Computed values

[RPBE//rev-vdW-DF2] Al(N(CH3)2)Cp adsorbed on Al-terminated RuAl(100) (remark: the same calculation in rev-vdW-DF2 missed its lab check): formation energy relative to Al(s), CH₄(g), NH₃(g) and H₂(g) = 8.24 eV
[ωB97M(2)//ωB97M-V] gas-phase reaction Ru(acac)3 → Ru(acac)2(CH3) + CH3C(O)CHCO, acac: acetylacetonate (remark: the same calculation in ωB97M-V missed its lab check on main-group barriers; the saddle lies below the separated products; a bond opens before this saddle, over an unknown barrier): activation enthalpy at 298 K (one step) = 230.6 kJ/mol
[PBE0-D3(BJ) on r2SCAN+rVV10 geometries] densified a-SiO₂, one NO molecule, deepest energy well in a single cell, centered 2.85 Å from the closest atom of the undisturbed matrix, with a closest contact of 2.70 Å between N and O (remark: not checked against measurements; the glass is a bond-switching model; the search can miss sites where the gas takes an electron or reacts): solution energy E_sol (gas-phase reference, negative = bound) = -0.18 eV
[HSE06] polar orthorhombic ZrO₂, Ru interstitial (remark: this charge state isn't settled): d_min(Ru–O), q = +5 = 1.90 Å, d_min(Ru–O), q = +4 = 1.90 Å, d_min(Ru–O), q = +3 = 1.95 Å, d_min(Ru–O), q = +2 = 2.03 Å, d_min(Ru–O), q = 0 = 2.02 Å, d_min(Ru–O), q = -2 = 2.01 Å
[r2SCAN+rVV10] polar orthorhombic (Pca21) HfO2 with Al on 6.25% of the cation sites and compensating vacancies on 1.56% of the O sites, with the dopants filling adjacent cation planes in turn, normal to the polar phase's c axis, stress-free, Hf30Al2O63 cell, uniform polarization reversal through the tetragonal structure (remark: the tetragonal structure is distorted): transition-state volume per cation = 33.14 Å³, theoretical band gap (at the transition state) = 4.61 eV
[ωB97M-V//ωB97X-D3(BJ)] (CF₃CO)₂O⁺ → F⁺ + CF₃C(O)OC(O)CF₂ in the gas phase, parent molecule: trifluoroacetic anhydride (remark: not checked against measurements): D(0 K) = 11.13 eV
[PBEsol on rescaled r2SCAN geometries] CuAl2 (space group I4/mcm), free-standing 3 nm thick (101) film, 48 atomic layers, both faces Al-terminated and cut 0.34 Å above the next Cu layer (remark: this method missed its lab check on elements' work functions): work function = 4.58 eV
[ωB97M-V//ωB97X-D3(BJ)] gaseous GeCl4, name: germanium tetrachloride: cation relaxation energy (E_relaxed − E_neutral geometry) = -0.74 eV, anion relaxation energy (E_relaxed − E_neutral geometry) = -1.25 eV
[r2SCAN on HSE06 geometries] wurtzite GaN (space group P6₃mc), Co interstitial, charge +1, spin 1, about C3v symmetry, nucleus: Ga with 4 N at 1.86 to 2.06 Å and 1 Co at 2.26 Å, 2.26 Å from the atom with the most spin, mean of 3 alike (remark: the isotropic part lacks core polarization; in a test radical the isotropic part was over 25% off the all-electron value): isotropic hf interaction constant a of ⁶⁹Ga = -26.7 MHz, ⁶⁹Ga anisotropic hyperfine parameter b (A∥ = a + 2b) = 1.14 MHz
[r2SCAN] Mo (space group Im-3m), free-standing 0.46 nm thick (111) film, 5 atomic layers, 300 K, current along [1-21] (remark: not checked against measurements; very sensitive to the Fermi level): ballistic conductance per unit width at E − EF = -0.2 eV = 3.79 G₀/nm, ballistic conductance per unit width at E − EF = -0.1 eV = 4.40 G₀/nm, ballistic conductance per unit width at E − EF = +0.1 eV = 0.955 G₀/nm, ballistic conductance per unit width at E − EF = +0.2 eV = 1.21 G₀/nm
[r2SCAN] an O vacancy near the interface of amorphous Al2O3 on β-Ga2O3(-201), 5.0 Å into the amorphous Al2O3 from interface 1, total charge 0, reaction: the O vacancy + H2 → 2 H on its cations (remark: one path at one site in one model; not checked against measurements): energy of the final state with respect to the neutral site plus free H₂ = -0.34 eV
[LAK on r2SCAN geometries] amorphous phase of In-Ga-Zn-O with 4:2:3 cation stoichiometry, O atom (bonded to 1 Ga and 2 Zn; 3.81 Å from the defect) at an O vacancy (charge +2; the missing O was bonded to 1 Ga and 2 Zn; nearest metals Zn at 2.0 Å, Ga at 2.1 Å, Zn at 2.3 Å, In at 3.5 Å and Ga at 3.6 Å) (remark: such values missed their lab check; a learned potential made the glass; the sign means little, as η is near 1): ¹⁷O QCC (C_Q) = 2.65 MHz
[HSE06] H_i near the Si₃N₄/GaN interfaces (polar faces of GaN), 0.2 Å into the amorphous Si3N4 from interface 2, the N face, (000-1), of GaN against Si3N4, bonded to 1 N at charge +1, bonded to 1 N at charge -1 (remark: one site in one model; shallow levels aren't counted; the H stays a proton, with its electrons on the stack's own atoms; its depth differs with its charge): equilibrium trap charge state with the Fermi level at Ev of GaN = 1 e, charge state with the lowest formation energy for EF at the CBM of GaN = -1 e
[ωB97M-V//ωB97X-D3(BJ)] gaseous CuO⁻, singlet, anion of: copper monoxide: ΔE_elec(triplet − singlet) = 0.25 eV
[a collision-limit estimate on CCSD(T)//PBE0-D3(BJ)] the gas-phase reaction PbH4 → PbH3 + H (remark: not checked against measurements): upper bound on log10(k∞/s⁻¹) at 200 °C = -13.9, upper bound on log10(k∞/s⁻¹) at 300 °C = -8.5, upper bound on log10(k∞/s⁻¹) at 400 °C = -4.6
[RPBE//r2SCAN+rVV10] H-terminated Ge(110), reaction H* + H* → H2(g) (recombinative desorption) at two bonded surface atoms (Ge-H and Sn-H), lateral cell area of 1.36 nm² (remark: r2SCAN+rVV10 missed its lab check on barriers; a higher saddle may lie on the way; the surface rearranged as it relaxed): reaction barrier = 1.68 eV, reverse activation energy from the adsorbed products = 1.27 eV